Formula	Symmetry	Theory	Remark	Energy of mixing ΔE_mix (reference states: CuSbSeTe and CuSbSTe, both in space group R-3m) [meV per atom]
ordered CuSbSe0.25S0.75Te	Pm, #6	HSE06+D3(BJ)	doubtful: it includes the strain energy of another functional's geometry	0.749